r2SCAN predicts that W9C in Pmmn has a cell volume per atom of 14.9 A^3/atom. PBEsol predicts that orthorhombic InBa in No. 63 has a modulus of rigidity (G) of 8 GPa and a Young's modulus (Y) of 22 GPa. r²SCAN+U predicts that Ba11Fe6O8(AsO4)8 in C2/m has a formation energy of -2.28 eV atom⁻¹. r2SCAN predicts that tetragonal GaFeMg in No. 91 has a cell volume per atom of 15.4 A^3/atom. r2SCAN predicts that monoclinic Mo2B2O9 in No. 14 has a formation energy of -2.22 eV atom⁻¹. r²SCAN+rVV10 gives triclinic CoGeS4 in No. 1 a formation energy of -0.32 eV atom⁻¹. r2SCAN gives monoclinic TiBaP2 in No. 12 a calculated E_g of 0.00 eV. r2SCAN gives MoSi2-type FeAl2 in I4/mmm a maximum magnetic moment on an individual atom of 0.91 Bohr magnetons, a saturation magnetisation μ_0M_s of 0.00 T, an absolute value of the spin polarization at E_F of 0.00 % and an energy gain of the FM state over the most stable alternative spin configuration of -17.5 meV per magnetic atom. r2SCAN gives tetragonal Al4Pt5Rh2Y in No. 139 a modulus of rigidity (G) of 84 GPa and a Young's modulus (Y) of 220 GPa. r2SCAN predicts that La3Os3O11 in Pn-3 (remark: the magnetic order is undecided) has a maximum magnetic moment on an individual atom of 0.66 Bohr magnetons, a saturation magnetisation μ_0M_s of 0.06 T, an absolute value of the spin polarization at E_F of 59 % and an energy gain of the FM state over the most stable alternative spin configuration of -14 meV per magnetic atom. HSE06+D3 predicts that triclinic PdTe15O31 in No. 1 has a magnetic moment per atom of 0.00 μB/atom. r2SCAN gives La2V2Ge3 in Pm a magnetic moment per atom of 0.00 μB/atom.